Computed values

Rh₃Ta in P6₃/mmc, hexagonal by RPA@r2SCAN -> ΔH_f -0.60 eV atom⁻¹
Zr6CO5 in P4/mmm by hybrid DFT (HSE06) (remark: doubtful: it includes the strain energy of another functional's geometry) -> ΔH_f -2.22 eV atom⁻¹